Calculated properties

Crystal & Symmetry & System & Theory & Remark & Result \\
\hline
Sr$_{2}$CaZn$_{9}$ & No. 12 & - & SevenNet-l3i5 (machine-learned potential) & - & bulk modulus 46 GPa \\
Nb6Mo5Al & C2/m & Zr substituting for Nb (next to 2 Al, 6 Mo and 6 Nb), 1 in 12 & vdW-DF-cx & doubtful: it includes the strain energy of another functional's geometry & substitution energy 0.1 eV \\
TiClI$_{2}$ & No. 40 & Hf substituting for Ti, 1/8 substitution & r²SCAN+rVV10 & doubtful & mean distance from the doped site to its 2 nearest neighbours 2.487 Å \\
SrInN & No. 129 & (100) surface plane, 7.7 Å slab & r²SCAN+D3(BJ)-ATM & - & surface energy 1.0 J/m2 \\
Ba2LaRhO6 & Fm-3m & (110) surface, 9.0 Å film & GGA-PBEsol & - & density of states within about 0.2 eV of the Fermi level 0.341 states/eV per atom; spin polarisation near the Fermi level -71.91 %; largest spin moment on one atom 0.995 μB \\
SnSi$_{7}$GeC & No. 8 & - & GGA-PBEsol & - & Vickers hardness (empirical estimate) 8.159 GPa; longitudinal speed of sound in a polycrystal 6.879 km/s; transverse speed of sound in a polycrystal 3.937 km/s; elastic Debye temperature 487.6 K \\
V2Au3 & P4/nmm & (110) surface, 7.0 Å film & GGA-PBEsol & not the ground state; doubtful & mean distance to the nearest neighbour 2.634 Å; distance between the film's outermost nuclei 4.867 Å; shortest distance between two atoms 2.422 Å \\
Ni$_{3}$Sn$_{2}$Sb & No. 63 & (100) surface plane, 11.8 Å slab & HISS & - & work function 4.7 eV \\
TaCoNiAl & No. 216 & Nb substituting for Ta, 1/8 substitution & HSE & doubtful: it includes the strain energy of another functional's geometry & substitution energy -6.7 eV \\
chalcopyrite AgAlS2 & I-42d & neutral Al vacancy, 40-atom cell, from the pure elements & r²SCAN & - & defect formation energy 6.4 eV \\
Sr$_{2}$Pt$_{4}$CuAl$_{3}$ & No. 115 & - & WC & - & density of states within about 0.4 eV of the Fermi level 0.435 states/eV per atom \\
Mn$_{2}$Fe$_{2}$Pt$_{4}$Ni$_{5}$ & No. 8 & - & r²SCAN & - & density of states within about 0.4 eV of the Fermi level 0.580 states/eV per atom; spin polarisation near the Fermi level -42.89 %; largest spin moment on one atom 3.821 μB; energy of mixing from Fe4Pt4Ni5 and Mn4Pt4Ni5 in the I4/m structure -1.094 meV/atom \\